Simulation summary

IrSSb (No. 29) by TASK => calculated Eg 1.50 eV
Mo₃Nb₂ (No. 123), neutral Mo vacancy (VMo) (site 2 of 4), Mo-rich environment, 40 atoms per supercell by DFT-r2SCAN => E_form 3.06 eV